RuNiCu (space group I4mm, #107) | HSE06 (remark: doubtful: it includes the strain energy of another functional's geometry) | E_form: 0.3 eV/atom
Ta3CN2 (space group Ima2) | PBEsol | E_form: -1.0 eV/atom
Sn4SiS4Se6 (space group P3m1, #156) | r²SCAN+D3(BJ) | E_form: -0.5 eV/atom
PdRh2Ga3 (space group P4/mmm) | HSE06 | E_form: -0.9 eV/atom
B19 MoIr | r2SCAN | E_form: -0.3 eV/atom
MnSnS4 (space group P2/m, #10) | MS-PBEl (remark: doubtful: it includes the strain energy of another functional's geometry) | E_form: -0.4 eV/atom
TaNbSb2O10 (space group Amm2, #38) | WC | E_form: -1.9 eV/atom
YInSe3 (space group Pnma, #62) | r2SCAN | E_form: -1.4 eV/atom
Co2SbAsS2 (space group P2_1, #4) | PET-OMat-S+D3(BJ) (machine-learned potential) | E_form: -0.5 eV/atom
Cs2H2SSe (space group Pm, #6) | PBEsol | E_form: -0.8 eV/atom
V6MoW3 (space group Amm2) | PET-OMAD-S (machine-learned potential) | E_form: -0.1 eV/atom
AlSnSbTe4 (space group R3m, #160) | r2SCAN (remark: doubtful: it includes the strain energy of another functional's geometry) | E_form: -0.3 eV/atom